Calculated properties

Ni2In-type Mn2Sn [P63/mmc] (-0.5% uniaxial strain along [1-100]) was studied in PBE, where its mean ε_trans equals 0.158 %.

Within PBEsol, Cu2ZnZrS4 [No. 121] (-2.25% uniaxial deformation along [001]) is found to have a mean ε_trans of 0.891 %.